First-principles data

a-InGaZnO4 model prepared by cooling at 270 K/ps, O atom (bonded to 3 In and 1 Zn; 3.03 Å from the defect) at interstitial H (charge -1; as H on metal; nearest metals In at 1.8 Å, Zn at 2.0 Å, Zn at 2.5 Å, Ga at 3.2 Å and Zn at 3.2 Å) by r²SCAN (remark: not checked against measurements; a learned potential made the glass; usually not the lowest form at this charge; includes a lasting rearrangement of the glass; without the cell's charged background, about 0.2 eV higher per unit of positive charge; with the core hole its sign may differ) => initial-state O 1s binding-energy shift (relative to its element's mean in the defect-free film) 0.36 eV, initial-state O 1s binding-energy shift (relative to the same atom without the defect) -0.07 eV